First-principles data

[r²SCAN] (01-18)-oriented Ta2TiC2 surface in R-3m, rhombohedral: surface formation energy = 2.73 J m⁻²
[r²SCAN] (10-2)-oriented IrSnCl5 surface in P21, monoclinic: surface formation energy = 0.03 J m⁻²
[r²SCAN] (10-1)-oriented Al2SiO5 surface in C2/m, monoclinic: surface formation energy = 0.82 J m⁻²
[r²SCAN] (20-21)-oriented hcp cobalt metal surface: surface formation energy = 2.53 J m⁻²; vs experiment: Co (β (HCP), P63/mmc): mean surface energy = 2.1 J/m²
[r²SCAN] (11-26)-oriented LiNbO3-type zinc metatitanate surface in R3c, rhombohedral: surface formation energy = 1.30 J m⁻²
[r2SCAN+rVV10] (10-12)-oriented Ag2RaGeS4 surface in P3121, trigonal: surface formation energy = 0.62 J m⁻²
[r2SCAN+rVV10] (010)-oriented Mo3AlSi2ON8H3 surface in Cm, monoclinic: surface formation energy = 3.37 J m⁻²
[r²SCAN] Ti15Sn4WO40 in P1, (1-10) surface: surface formation energy = 1.17 J m⁻²
[r2SCAN+rVV10] (10-13)-oriented W2TeSe2S surface in P3m1, trigonal (remark: may be polar): surface formation energy = 1.09 J m⁻²
[r²SCAN] (01-18)-oriented CuSiAsS surface in R3m, rhombohedral (remark: may be polar): surface formation energy = 0.70 J m⁻²
[r²SCAN] MoB2 in P63/mmc, (11-21) surface: surface formation energy = 3.02 J m⁻²
[r²SCAN] (241)-oriented Mo15N16 surface in Cm, monoclinic: surface formation energy = 2.32 J m⁻²
[r²SCAN] MoSn16Ge15Si31As in P1, (001) surface: surface formation energy = 0.99 J m⁻²
[r2SCAN+rVV10] (0001)-oriented Pd2Te3 surface in R-3m, rhombohedral: surface formation energy = 0.35 J m⁻²
[r²SCAN] (11-20)-oriented Ga2Ni2Ge surface in P-3m1, trigonal, without spin polarization: surface formation energy = 1.03 J m⁻²
[r²SCAN] (100)-oriented SnFeNb surface in Pnma, orthorhombic: surface formation energy = 1.47 J m⁻²
[r²SCAN] (0001)-oriented AlSi2S surface in P-3m1, trigonal: surface formation energy = 0.03 J m⁻²
[r²SCAN] (103)-oriented Pb2Ca5O8 surface in Immm, orthorhombic: surface formation energy = 0.99 J m⁻²
[r2SCAN+rVV10] (20-1)-oriented bismuth trisulfide surface in C2/m, monoclinic: surface formation energy = 0.27 J m⁻²
[r²SCAN] Ti2GeSi3 in Pmmn, (001) surface: surface formation energy = 1.44 J m⁻²
[r²SCAN] (112)-oriented Cu6NiGe surface in P4/mmm, tetragonal, without spin polarization: surface formation energy = 1.36 J m⁻²
[r²SCAN] kagome FeSn in P6/mmm, (10-10) surface: surface formation energy = 1.02 J m⁻²
[r²SCAN] (11-22)-oriented Ti6O2N surface in P-31m, trigonal: surface formation energy = 2.23 J m⁻²
[r²SCAN] (0001)-oriented Zr10N11 surface in P-3m1, trigonal: surface formation energy = 0.36 J m⁻²